Formula	Case	Method	Remark	Energy of the heaped or upright form less the flat-lying form [eV]
supported 4-atom Ru cluster on hydroxylated m-HfO<sub>2</sub>(-111) bearing 2.3 terminal and 2.3 bridging OH groups per square nanometre	before reaction with the surface	rev-vdW-DF2	the same calculation in r2SCAN+rVV10 missed its lab check; rests on an intact structure that is metastable against reacting with the surface	0.38
3-atom nickel cluster adsorbed on the α-cristobalite SiO<sub>2</sub>(101) surface bearing 2.4 trimethylsiloxy and 2.4 OH groups per nm²	before reaction with the surface	DFT-PBEsol	the same calculation in r2SCAN+rVV10 missed its lab check; an atom lies within the surface; may include a change of the surface itself; rests on an intact structure that is metastable against reacting with the surface	0.13